Calculations on the product complex of the gas-phase ligand exchange RhCl(CO)2 + Al(N(CH3)2)3 → Rh(N(CH3)2)(CO)2 + Al(N(CH3)2)2Cl (singlet) with ωB97M-V//ωB97X-D3(BJ) (remark: not checked against measurements) yield an enthalpy change from the free reactants at 298 K of -292.2 kJ mol⁻¹. Calculations on a reaction intermediate along the gas-phase insertion pathway from MoO2I2 and SiF2 to MoO2(SiF2I)I (S = 0, new bonds formed and old bonds not yet broken) with PW6B95-D3(BJ)//ωB97X-D3(BJ) (remark: not checked against measurements) yield an enthalpy change from the free reactants at 298 K of -75.3 kJ mol⁻¹. Calculations on the product-side complex in the gas-phase protolytic ligand exchange MoOF4 + HCl → MoOClF3 + HF (calculated as a singlet) with PW6B95-D3(BJ)//ωB97X-D3(BJ) (remark: not checked against measurements) yield an enthalpy change from the free reactants at 298 K of -11.9 kJ mol⁻¹. With r²SCAN-D4//ωB97X-D3(BJ), we obtain for the entrance-channel complex of the gas-phase MoF6 + Si(NH2)(OSiH3)3 → Mo(NHSi(OSiH3)3)F5 + HF reaction (singlet; second reactant: a molecular model of an amino group on oxide; surface modeled: silicon oxynitride) (remark: not checked against measurements) an enthalpy change from the free reactants at 298 K of -45.0 kJ mol⁻¹. With r²SCAN-D4//ωB97X-D3(BJ), we obtain for the complex of NbF4 with SiH3F produced in the gas-phase abstraction reaction between NbF5 and SiH3 (total electron spin 1/2) (remark: not checked against measurements) an enthalpy change from the free reactants at 298 K of -103.5 kJ mol⁻¹. Calculations on the reactant complex of the gas-phase abstraction Cu(acac)2 + H → Cu(CH3C(O)CHC(CH2)O)(acac) + H2 (triplet; acac: acetylacetonate) with r²SCAN-D4//ωB97X-D3(BJ) (remark: not checked against measurements) yield an enthalpy change from the free reactants at 298 K of -1.9 kJ mol⁻¹. With r²SCAN-D4//ωB97X-D3(BJ) (ωB97X-V for some structures), we obtain for the post-reaction complex for the gas-phase ligand metathesis MoOF4 + AlCl3 → MoOClF3 + AlCl2F (calculated as a singlet) (remark: not checked against measurements) an enthalpy change from the free reactants at 298 K of -134.0 kJ mol⁻¹. Calculations on the reactant complex of the gas-phase oxidative addition Ir(C2H4)(acac) + NH3 → IrH(C2H4)(acac)(NH2) (singlet; acac: acetylacetonate) with PW6B95-D3(BJ)//ωB97X-D3(BJ) (remark: not checked against measurements) yield an enthalpy change from the free reactants at 298 K of -173.8 kJ mol⁻¹.